PBEsol predicts that CsGeO6Cl (#149) (uniaxially strained by -0.8% along [11-20]) (remark: doubtful) has a harmonic average of the effective mass of holes over crystal directions of 5.158 m₀.
PBEsol predicts that Ge2SnSiO8 (#47) (uniaxially strained by +2% along [001]) has a harmonic average of the effective mass of holes over crystal directions of 1.510 m₀, a strain energy Es of 4.761 meV/atom and a longitudinal stress in uniaxial tension (+) or compression (−) of 7.932 GPa.
HSE06 gives CdPtF6 (P-31c) (remark: doubtful) a harmonic average of the effective mass of holes over crystal directions of 5.962 m₀.
r2SCAN gives Cu2HgGeS3Se (Cm) (remark: doubtful: the gap is so narrow that the bands may be inverted) a harmonic average of the effective mass of holes over crystal directions of 0.371 m₀.
r2SCAN+rVV10+SOC predicts that C2H4O2SSe (#7) (at p = 3 GPa) has a harmonic average of the effective mass of holes over crystal directions of 1.257 m₀.
LDA gives CsSe3 (#2) a harmonic average of the effective mass of holes over crystal directions of 2.001 m₀.
r2SCAN gives Mg2AlSbN4 (#31) (uniaxially strained by +1.5% along [001]) a harmonic average of the effective mass of holes over crystal directions of 1.397 m₀, a strain energy Es of 1.833 meV/atom and a longitudinal stress in uniaxial tension (+) or compression (−) of 3.376 GPa.
r2SCAN gives KAuCdS2 (#13) (uniaxially strained by +0.5% along [100]) a harmonic average of the effective mass of holes over crystal directions of 0.955 m₀, a strain energy Es of 0.027 meV/atom and a longitudinal stress in uniaxial tension (+) or compression (−) of 0.112 GPa.
PBEsol gives vacancy-ordered double perovskite Rb2SeBr6 (remark: doubtful) a harmonic average of the effective mass of holes over crystal directions of 0.993 m₀.
r2SCAN+D4 predicts that C18H14N2S4 (#14) (-1% isotropic strain within the (100) plane) (remark: doubtful) has a harmonic average of the effective mass of holes over crystal directions of 4.069 m₀.
PBEsol predicts that an ultrathin sheet of Hg6TeS3Se2 (biaxially strained in plane by +1.6%) has a harmonic average of the effective mass of holes over crystal directions of 0.248 m₀, a strain energy Es of 1.777 meV/atom and an average in-plane stress σ2D (+ tensile, − compressive) of 0.646 N/m.
MS-PBEl gives SrMg3SiN4 (#8) (remark: doubtful) a harmonic average of the effective mass of holes over crystal directions of 1.192 m₀.
LDA predicts that InAl2P3 (#12) (remark: doubtful) has a harmonic average of the effective mass of holes over crystal directions of 0.318 m₀.
r2SCAN gives In2GaPAs2 (#6) (remark: doubtful: the gap is so narrow that the bands may be inverted) a harmonic average of the effective mass of holes over crystal directions of 0.082 m₀.
r2SCAN gives MgTiN2 (#166) a harmonic average of the effective mass of holes over crystal directions of 0.405 m₀, an isotropic shear modulus μ (Hill approximation) of 170.0 GPa, a VRH Young's modulus of 404.5 GPa, an elastic constant C11 of 499.8 GPa and an elastic constant C12 of 107.0 GPa.
r2SCAN+D3(BJ) predicts that C12H10Cl2ZnN2O4 (#2) (fixed C12H10Cl2HgN2O4 cell) has a harmonic average of the effective mass of holes over crystal directions of 3.599 m₀.
r2SCAN+rVV10 gives C14H8Se2 (#14) a harmonic average of the effective mass of holes over crystal directions of 3.383 m₀.
r2SCAN+D3(BJ) predicts that C2H5N11O2 (#2) (remark: doubtful) has a harmonic average of the effective mass of holes over crystal directions of 8.857 m₀.
r2SCAN predicts that Pb2OF2 (P42/nmc) (remark: doubtful) has a harmonic average of the effective mass of holes over crystal directions of 3.073 m₀.
mBJ predicts that Cd8S6TeSe (#6) (fixed Hg8S6TeSe cell) has a harmonic average of the effective mass of holes over crystal directions of 0.628 m₀.
r2SCAN predicts that BaAl4O7 (C2/c) (+2.4% uniaxial strain along [001]) (remark: doubtful) has a harmonic average of the effective mass of holes over crystal directions of 1.996 m₀.
SCAN gives Lu2ScNbO7 (Cm) (on the lattice of Lu2AlNbO7) a harmonic average of the effective mass of holes over crystal directions of 2.035 m₀.
PBEsol gives SrCaNI (#166) (remark: doubtful) a harmonic average of the effective mass of holes over crystal directions of 2.395 m₀.
SOGGA predicts that Mg4Zn2S3Te3 (#156) (at p = 3 GPa) has a harmonic average of the effective mass of holes over crystal directions of 0.375 m₀.